α-aluminum oxide, Pt on the Al site, charge -2, spin 1/2, about C1 symmetry, nucleus: Al with 6 O at 1.86 to 1.97 Å, 4.59 Å from the atom with the most spin / DD-PBE0 on HSE06 geometries (remark: this charge is never the stable one) / quadrupole coupling eQVzz/h of ²⁷Al 1.76 MHz / net spin on the atom (in its Voronoi cell) 0.002 electrons
wurtzite AlN in P63mc, Ga on Al's site next to a vacancy of Al, charge -2, spin 1/2, about Cs symmetry, nucleus: Al with 4 N at 1.88 to 1.90 Å, 4.6 Å from the atom with the most spin, mean of 2 alike / DD-PBE0 on HSE06 geometries / quadrupole coupling eQVzz/h of ²⁷Al 2.16 MHz / net spin on the atom (in its Voronoi cell) 0.003 electrons